crystal; system; functional; remark; infrared intensity (per cell, field normal to the surface) [km/mol]
otherwise H-covered Si(001)-2×1, with its top layer of Ge; band of the antisymmetric B-H stretch of BH2 bonded to two Ge (one mode per cell) at the reacting site after the step B2H6(g) → BH3* + BH3(g) (at the two atoms of one dimer (bare Ge and bare Ge)), 2.4 nm² cell; GGA-PBEsol; "not checked against measurements; the product may have lower forms"; 0.0
α-cristobalite SiO2(101) at a coverage of 4.9 NH2 nm⁻²; band of the antisymmetric Hf-Cl stretch of Cl bonded to Hf (one mode per cell) at the reacting site after the step N-H* + HfCl4 → N-HfCl3* + HCl, 1.6 nm² surface cell; GGA-PBEsol; "not checked against measurements; one of several forms of this termination; the product may have lower forms; less sure, as it couples to atoms that were held"; 5.0